First-principles data

amorphous InGaZnO4 of low density (5.53 g/cm³), In atom (with a share of the trapped electrons; neighbours O at 2.14, 2.21, 2.23 and 2.29 Å; nearest metal Zn at 2.57 Å; 1.68 Å from the defect) at an O vacancy (charge 0; the missing O was bonded to 3 In and 1 Zn; nearest metals In at 1.7 Å, Zn at 2.0 Å, In at 2.5 Å, In at 2.9 Å and In at 2.9 Å)
functional: LAK on r²SCAN geometries
remark: such values missed their lab check, which had only other elements; a learned potential made the glass
¹¹⁵In quadrupole coupling C_Q (eQV_zz/h): -200 MHz
electric-field-gradient (EFG) asymmetry η: 0.77

baddeleyite-type HfO₂, Lu-for-Hf substitution, total magnetic moment 2 μB for q = +1 and 1 μB for q = 0
functional: HSE06 hybrid DFT
remark: the same atoms are lower as another defect
mass-weighted structural difference ΔQ = (Σ mi ΔR_i²)^½ between charge states +1 and 0: 3.05 amu^½ Å
largest atomic displacement between the +1 and 0 charge states: 0.15 Å

isolated Zn⁰–Cs⁰ atom pair, collision treated classically, repulsive wall only, lowest state found, as a function of relative translational energy
functional: scalar-relativistic CCSD(T)
remark: not checked against measurements
momentum transfer cross-section σmt at a collision energy of 100 eV: 4.71 Å²
momentum transfer cross-section σmt at a collision energy of 300 eV: 2.92 Å²
momentum transfer cross-section σmt at a collision energy of 1000 eV: 1.64 Å²
momentum transfer cross-section σmt at a collision energy of 3000 eV: 0.862 Å²

amorphous Ta₂O₅ film surface with an areal OH density of 4.7/nm², reaction O-[C5H13O2Si]* + MoO2Cl2 → O-MoO2Cl* + [C5H13O2Si]Cl at a full inhibitor layer of trimethoxy(propyl)silane (bound by Si(nPr)(OMe)3 + H* → SiC5H13O2* + CH4O; 1.6 per nm²), less one molecule per cell,, simulation cell cross-section 1.27 nm²
functional: HSE06-D3(BJ)//r²SCAN+rVV10
remark: not checked against measurements; one patch of a glass that a learned potential made; the slab has a lower form
reaction energy to the adsorbed products, relative to the separated reactants: -0.31 eV